Calculated properties

Task: estimate the G0W0@ωB97X-D3(BJ)//ωB97X-D3(BJ) result for gaseous GaCl2(SMe) (name: dichloro(methanethiolato)gallium) (remark: not checked against measurements).
Answer: ionization energy of occupied level 14, counted from the highest, degenerate levels grouped 27.7 eV and ionization energy of occupied level 15, counted from the highest, degenerate levels grouped 27.7 eV